Simulation summary

Formula & Space group & System & Theory & Remark & Result \\
\hline
In$_{4}$Rh & P2/m, No. 10 & neutral In$_{i}$ center, 30-atom supercell & SOGGA & - & density of states within about 0.4 eV of the Fermi energy 0.500 states/eV per atom \\
KBO$_{2}$ & R-3c, No. 167 & neutral V$_{O}$ center (4-fold site), 48-site supercell, all Δμ = 0 relative to the elemental phases & HSE & - & formation enthalpy 5.63 eV \\
K2ScTlI6 & R3 & Sr substituting for K (site 1 of 2), 1 in 8 & r²SCAN & - & a-axis length 8.427 Å; c lattice constant 22.05 Å; mean dopant-site bond length (CN = 6) 3.317 Å; volume change per atom -0.129 % \\
GaAl3As3Sb & P3m1 & (11-20) surface, 8.2 Å film & GGA-PBEsol & - & ionization potential 5.21 eV \\
In$_{2}$Ba$_{2}$AsP & Pmn2$_{1}$, No. 31 & - & DFT-LDA & doubtful: it includes the strain energy of another functional's geometry & formation energy -0.86 eV/atom \\
AgPdSr$_{2}$ (010) surface & P2$_{1}$/m, No. 11 & 6.9 Å thick film & r2SCAN+SOC & - & workfunction 2.85 eV \\
HgPb$_{2}$O$_{2}$Cl$_{2}$ (010) surface & C2/m, No. 12 & 9.7 Å thick film & HSE & - & calculated direct band gap 3.675 eV \\
Pt$_{2}$KCsO$_{4}$ & Pm, No. 6 & - & r²SCAN & - & a-axis length 5.035 Å; b 6.074 Å; c lattice constant 6.462 Å \\
Cd$_{3}$O$_{2}$Cl$_{2}$ (001) surface & P2$_{1}$/c, No. 14 & 8.9 Å thick film & r²SCAN & - & mean distance to the closest neighbouring atom 2.253 Å; slab thickness between the outermost nuclei 8.671 Å; min. internuclear distance 2.041 Å \\
Y2Rh3Au & R-3m & neutral Y-on-Rh antisite, 24-atom cell, from the pure elements & PET-OMAD-S (machine-learned potential) & - & formation enthalpy 1.24 eV \\
YPo (001) surface & Fm-3m, No. 225 & 6.2 Å thick film & r²SCAN & - & density of states within about 0.2 eV of the Fermi energy 0.635 states/eV per atom \\
Sn$_{3}$Ge$_{3}$Si$_{2}$ & Pmm2, No. 25 & C$_{Si}$ center (next to 2 Ge and 2 Sn), substitution level 1/8 & r²SCAN & - & calculated energy gap between occupied and unoccupied states 0.000 eV \\
KClF$_{2}$ (11-20) surface & R-3m, No. 166 & 8.6 Å thick film & HSE & - & electron affinity (EA) 2.30 eV \\
GaCuNiSr & R3m, No. 160 & Ba$_{Sr}$ center, substitution level 1/8 & rev-vdW-DF2 & - & density of states within about 0.4 eV of the Fermi energy 0.557 states/eV per atom \\
Au$_{3}$SrSi$_{2}$ & C2/m, No. 12 & - & HISS & - & density of states within about 0.4 eV of the Fermi energy 0.304 states/eV per atom \\
Zn$_{5}$Ag$_{5}$Sr$_{2}$ & Pmmm, No. 47 & Ca$_{Sr}$ center (next to 10 Ag and 8 Zn), substitution level 1/4 & r2SCAN+D3(BJ)-ATM & - & density of states within about 0.4 eV of the Fermi energy 0.416 states/eV per atom \\
SrPtZn & Pnma & (010) surface, 4.4 Å film & r2SCAN+SOC & - & workfunction 2.54 eV \\
L12 Pt$_{3}$Ti & - & Y$_{Ti}$ center, substitution level 1/8 & r2SCAN-L & doubtful: it includes the strain energy of another functional's geometry & energy of substitution -0.93 eV \\
ScSCl & Pmmn, No. 59 & - & MS-B86bl & - & calculated largest eigenvalue gap in the neighborhood of the Fermi level 2.415 eV; calculated energy gap between occupied and unoccupied states 2.415 eV \\
VMnTlCl$_{6}$ (11-20) surface & P312, No. 149 & 6.3 Å thick film & HSE & - & electron affinity (EA) 4.53 eV \\
Rh4InSe8 & F-43m & (001) surface, 15.8 Å film & BEEF-vdW & - & density of states within about 0.2 eV of the Fermi energy 0.505 states/eV per atom \\
HfZrZn2Ga4 & I4/mmm & - & r²SCAN & - & density of states within about 0.4 eV of the Fermi energy 0.243 states/eV per atom; Hill shear modulus 72.94 GPa; Hill Young's modulus E$_{H}$ 180.9 GPa; Poisson's ratio from the Hill-averaged bulk and shear moduli 0.240; isotropic aggregate V$_{P}$ 4.975 km s⁻¹; v$_{t}$ (polycrystal) 2.910 km s⁻¹ \\
CuK$_{5}$Sb$_{2}$ (10-10) surface & R-3m, No. 166 & 6.8 Å thick film & GGA-PBEsol & - & workfunction 2.62 eV \\
Y$_{5}$AsSb$_{4}$ & I4/mmm, No. 139 & - & HSE & - & calculated band-gap energy 0.00 eV \\
Si2CN4 & Aea2 & Ir substituting for Si, 1 in 8 & HSE & - & calculated largest eigenvalue gap in the neighborhood of the Fermi level 1.684 eV; calculated energy gap between occupied and unoccupied states 1.684 eV; total spin magnetic moment of the cell 1 μ_B; largest atomic spin magnetic moment 0.426 μ_B \\
AgCu$_{5}$O$_{2}$ & Cm, No. 8 & - & GGA-PBEsol & doubtful: the cell and its end members may not have kept one structure & mixing enthalpy with respect to P-31m Ag$_{3}$O and P-31m Cu$_{3}$O 8.607 meV per atom \\
ZrTl$_{2}$Se$_{3}$ & P2$_{1}$/m, No. 11 & - & HSE03 & - & calculated band-gap energy 0.96 eV \\
Pt$_{3}$TiSi$_{6}$ & P3m1, No. 156 & - & v2-sregTM & - & calculated band-gap energy 0.00 eV \\
TiCo2Pt & P4/mmm & - & EAM (force field) & - & B$_{0}$ 194 GPa \\
Cd$_{6}$Fe & Cmcm, No. 63 & - & MACE-MPA-0 (machine-learned potential) & - & Θ$_{D}$ (elastic) 160.4 K \\
GaFrS$_{2}$ (001) surface & C2/c, No. 15 & 10.9 Å thick film & TASK & - & ionization potential 5.40 eV \\
TaRuAu & I4mm & - & MACE-MPA-0 (machine-learned potential) & - & formation energy -0.19 eV/atom \\